Formula, Space group, Case, Functional, Atomic volume [Å3/atom]
Ti2Ag, I4/mmm, -1.5% uniaxial strain along [001], MACE-MPA-0 (machine-learned potential), 17.2